Calculated properties

formula	symmetry	case	functional	result
ZrBi	Pm-3m	-	r²SCAN+rVV10	solar absorptance of a flat surface 44 %; plasmonic FOM (−Re ε/Im ε) at 532 nm 0.00; R(532 nm) 51 %; luminous transmittance in daylight (10 nm film) 21 %
YHg3	P63/mmc	-	r²SCAN	solar absorptance of a flat surface 29 %; plasmonic FOM (−Re ε/Im ε) at 300 nm 0.43; R(300 nm) 49 %; luminous transmittance in daylight (10 nm film) 30 %
BaCdSb2	I4/mmm	-	r²SCAN+rVV10	solar absorptance of a flat surface 55 %; plasmonic FOM (−Re ε/Im ε) at 532 nm 0.00; R(532 nm) 35 %; luminous transmittance in daylight (10 nm film) 46 %; reflectance difference between polarizations at 532 nm 7 points
HfTiCF2	P3m1	-	r²SCAN+rVV10	solar absorptance of a flat surface 45 %; plasmonic FOM (−Re ε/Im ε) at 633 nm 0.00; R(633 nm) 59 %
Pt3CuGa8	Pm-3m	-	r²SCAN	solar absorptance of a flat surface 23 %; plasmonic FOM (−Re ε/Im ε) at 532 nm 0.83; R(532 nm) 60 %; luminous transmittance in daylight (10 nm film) 44 %; reflectance difference between polarizations at 532 nm 0 points
NiAs-type ZrTe	-	-	r²SCAN+rVV10	solar absorptance of a flat surface 45 %; plasmonic FOM (−Re ε/Im ε) at 633 nm 0.00; R(633 nm) 51 %; luminous transmittance in daylight (10 nm film) 28 %; reflectance difference between polarizations at 633 nm 2 points; mean imaginary relative permittivity ε″ due to interband transitions in the 800–2500 nm range 36.4
CaIrB	Cmce	-	r²SCAN	solar absorptance of a flat surface 49 %; plasmonic FOM (−Re ε/Im ε) at 633 nm 0.00; R(633 nm) 44 %; luminous transmittance in daylight (10 nm film) 35 %; reflectance difference between polarizations at 633 nm 28 points; ωp,mid/ωp,max (principal values) 0.96
Li2Hg2Al	R-3m	-	r²SCAN	solar absorptance of a flat surface 27 %; plasmonic FOM (−Re ε/Im ε) at 350 nm 1.10; R(350 nm) 68 %; luminous transmittance in daylight (10 nm film) 21 %; reflectance difference between polarizations at 350 nm 1 points; ωp,mid/ωp,max (principal values) 1
ScNiSi3	Cmmm	-	r²SCAN+rVV10	solar absorptance of a flat surface 46 %; plasmonic FOM (−Re ε/Im ε) at 633 nm 0.00; R(633 nm) 52 %; reflectance difference between polarizations at 633 nm 5 points
Mg3Cd	I4/mmm	-	r²SCAN	solar absorptance of a flat surface 11 %; plasmonic FOM (−Re ε/Im ε) at 300 nm 5.56; R(300 nm) 89 %; luminous transmittance in daylight (10 nm film) 22 %; reflectance difference between polarizations at 300 nm 2 points
MoReB	Fmmm	-	r²SCAN	solar absorptance of a flat surface 36 %; plasmonic FOM (−Re ε/Im ε) at 250 nm 0.12; R(250 nm) 51 %; luminous transmittance in daylight (10 nm film) 15 %; reflectance difference between polarizations at 250 nm 6 points; ωp,mid/ωp,max (principal values) 0.70
Sr4In3Ge4	C2/m	-	r²SCAN	solar absorptance of a flat surface 48 %; plasmonic FOM (−Re ε/Im ε) at 300 nm 0.54; R(300 nm) 54 %; luminous transmittance in daylight (10 nm film) 24 %; reflectance difference between polarizations at 300 nm 7 points
LuPt2In	Fm-3m	-	r²SCAN	solar absorptance of a flat surface 25 %; plasmonic FOM (−Re ε/Im ε) at 633 nm 2.11; R(633 nm) 80 %; luminous transmittance in daylight (10 nm film) 55 %; reflectance difference between polarizations at 633 nm 0 points; ωp,mid/ωp,max (principal values) 1
MgPd2Sn	P4/mmm	-	r²SCAN	solar absorptance of a flat surface 29 %; plasmonic FOM (−Re ε/Im ε) at 633 nm 1.72; R(633 nm) 74 %; luminous transmittance in daylight (10 nm film) 59 %; reflectance difference between polarizations at 633 nm 13 points; ωp,mid/ωp,max (principal values) 1
Zr2Al4C5	R-3m	-	r²SCAN+rVV10	solar absorptance of a flat surface 64 %; plasmonic FOM (−Re ε/Im ε) at 633 nm 0.00; R(633 nm) 46 %
Hf4N5	C2/m	-	r²SCAN	solar absorptance of a flat surface 65 %; plasmonic FOM (−Re ε/Im ε) at 633 nm 0.00; R(633 nm) 35 %; luminous transmittance in daylight (10 nm film) 87 %
Li2Pd2Sn	R-3m	-	r²SCAN	solar absorptance of a flat surface 27 %; plasmonic FOM (−Re ε/Im ε) at 633 nm 1.52; R(633 nm) 76 %; luminous transmittance in daylight (10 nm film) 47 %; reflectance difference between polarizations at 633 nm 11 points; ωp,mid/ωp,max (principal values) 1
Ba3CrN3	P6_3/m	wavelength: 633, thickness: 10	r²SCAN+rVV10	solar absorptance of a flat surface 75 %; visible light transmittance of a 10 nm thick film 59 %; photon-energy span of the hyperbolic band 0.34 eV
KNaSn4	F-43m	-	r²SCAN	solar absorptance of a flat surface 11 %; plasmonic FOM (−Re ε/Im ε) at 555 nm 4.42; R(555 nm) 89 %; luminous transmittance in daylight (10 nm film) 52 %; reflectance difference between polarizations at 555 nm 0 points; ωp,mid/ωp,max (principal values) 1
CdIn2Sn2	P-3m1	-	r²SCAN+rVV10	solar absorptance of a flat surface 11 %; plasmonic FOM (−Re ε/Im ε) at 633 nm 2.35; R(633 nm) 89 %; luminous transmittance in daylight (10 nm film) 12 %; reflectance difference between polarizations at 633 nm 2 points; mean imaginary relative permittivity ε″ due to interband transitions in the 800–2500 nm range 99.2
LiIn3	Pm-3m	-	r²SCAN+rVV10	solar absorptance of a flat surface 14 %; plasmonic FOM (−Re ε/Im ε) at 532 nm 2.80; R(532 nm) 88 %; luminous transmittance in daylight (10 nm film) 17 %; reflectance difference between polarizations at 532 nm 0 points; ωp,mid/ωp,max (principal values) 1
Pd2InSe3	P-3m1	-	r²SCAN+rVV10	solar absorptance of a flat surface 43 %; plasmonic FOM (−Re ε/Im ε) at 633 nm 0.00; R(633 nm) 53 %; luminous transmittance in daylight (10 nm film) 22 %; reflectance difference between polarizations at 633 nm 2 points
InSnTe2	R-3m	-	r²SCAN+rVV10	solar absorptance of a flat surface 41 %; plasmonic FOM (−Re ε/Im ε) at 532 nm 0.38; R(532 nm) 67 %; luminous transmittance in daylight (10 nm film) 10 %
Ni2AlSi3	Pn-3m	-	r²SCAN	solar absorptance of a flat surface 46 %; plasmonic FOM (−Re ε/Im ε) at 250 nm 0.02; R(250 nm) 47 %; luminous transmittance in daylight (10 nm film) 30 %